First-principles data

- unsupported (100) nanosheet comprising 6 cationic layers of orthorhombic Pbcn-ZrO2, top and bottom surfaces each with 1 O swapped for as many NH per 29 Å², Miller indices of the 5.0 × 5.6 × 5.2 Å cell: LDA on r²SCAN+rVV10 geometries (remark: not checked against measurements) energy of the parent bulk crystal relative to the bulk monoclinic (P21/c) phase 198.1 meV per cation
- unsupported (111) nanosheet comprising 8 cationic layers of orthorhombic Pbcn-Hf0.5Zr0.5O2, indices in the a, b, c = 4.9, 5.7, 5.2 Å setting, Hf/Zr alternating plane by plane, adsorbate-free: r²SCAN+rVV10 (remark: not checked against measurements) energy of the parent bulk crystal relative to the bulk monoclinic (P21/c) phase 131.9 meV per cation